Computed values

crystal; space group; functional; result
Sb2SeS2; Pnma; PBE+D3(BJ); mean distance from S to its nearest neighbour 2.541 Å
RbBS3; P2_1/c, No. 14; r²SCAN; mean distance from S to its nearest neighbour 1.924 Å
Rb2N2O3S3; Pm, No. 6; GGA-PBEsol; mean distance from S to its nearest neighbour 1.704 Å
Hg2Cs4TeS3; Pm, No. 6; GGA-PBEsol; "mean distance from S to its nearest neighbour 2.321 Å; mean distance from Te to its nearest neighbour 2.582 Å"
SnSi2S6; C2, No. 5; GGA-PBEsol; mean distance from S to its nearest neighbour 2.139 Å
Sb4Se3S3; Pmn2_1, No. 31; PBE+D3(BJ); mean distance from S to its nearest neighbour 2.548 Å
K2Na2H4Se3S; Cm; r²SCAN; "mean distance from S to its nearest neighbour 1.347 Å; mean distance from Se to its nearest neighbour 1.469 Å"
Na4Se5S; Cm, No. 8; r²SCAN; "mean distance from S to its nearest neighbour 2.258 Å; mean distance from Se to its nearest neighbour 2.340 Å"
Rb4B4Se9S3; P1, No. 1; r²SCAN; mean distance from S to its nearest neighbour 1.892 Å
NbLaPb2S3O3; Pmm2, No. 25; GGA-PBEsol; mean distance from S to its nearest neighbour 2.593 Å
Sb4SeS2Te3; Cm, No. 8; GGA-PBEsol; "mean distance from S to its nearest neighbour 2.536 Å; mean distance from Se to its nearest neighbour 2.697 Å"
Cu2SeS3; Pm, No. 6; GGA-PBE; "mean distance from S to its nearest neighbour 2.096 Å; mean distance from Se to its nearest neighbour 2.201 Å"
CsK3Se5S; P1; GGA-PBEsol; mean distance from S to its nearest neighbour 2.251 Å